Simulation summary

## pristine Ta(110), C atom (in C2H5; bonded to 2 H and C, and to 3 Ta of the surface) of reacted GaEt3 (split into C2H5Ga (on Ta), C2H5 (on Ta), C2H4 (on Ta) and H (on Ta)), surface coverage 0.81 nm⁻²
RPBE ΔSCF on r2SCAN+rVV10 geometries results
remark: not checked against measurements; other products may be lower
core-level C 1s binding-energy shift (relative to C bonded to 2 H, C and Ga in gaseous GaEt3, after adding the adsorbate-free surface's work function): -0.04 eV

## alpha-aluminum oxide, Zn$_{Al}$–V$_{O}$ pair, charge 0, spin 1/2, about C1 symmetry, nucleus: Al with 5 O at 1.80 to 1.96 Å, 3.33 Å from the atom with the most spin
PBEsol on HSE06 geometries results
remark: the isotropic part lacks core polarization
²⁷Al Fermi contact coupling A$_{iso}$: 39.3 MHz
axial part b of the aluminum-27 hyperfine interaction (A∥ = A$_{iso}$ + 2b): 5.89 MHz

## surface reaction Ti(N(CH$_3$)$_2$)2Cl$_2$* → Ti(N(CH$_3$)$_2$)Cl$_2$* + N(CH$_3$)$_2$* on Ti$_5$Si$_3$(0001) with mixed Si/Ti termination
harmonic transition-state theory on rev-vdW-DF2 results
remark: this method missed its lab check on barriers; the program warned about an electronic state; the barrier may be far too high, as the path may not begin at the reactant's lowest pose; it probably has a faster way to split
base-10 logarithm of the forward reaction rate constant in s⁻¹ at 200 °C: 7.6
base-10 logarithm of the forward reaction rate constant in s⁻¹ at 300 °C: 8.5
base-10 logarithm of the forward reaction rate constant in s⁻¹ at 400 °C: 9.2
log10 of the reverse rate constant in s⁻¹ at 300 °C, per site at unit coverages: -1.0
log10 of the fraction of gas-phase collisions with the surface that lead to reaction at 300 °C: 0.0

## gaseous TePhCl, name: chloro(phenyl)tellurium
binary-encounter-Bethe (BEB) theory on G0W0 levels//ωB97X-D3(BJ) results
remark: not checked against measurements
electron-impact TICS at 70 eV: 22.8 Å²
electron-impact TICS at 100 eV: 21.6 Å²
electron-impact TICS at 200 eV: 16.5 Å²
electron-impact TICS at 500 eV: 9.43 Å²
electron-impact TICS at 1000 eV: 5.65 Å²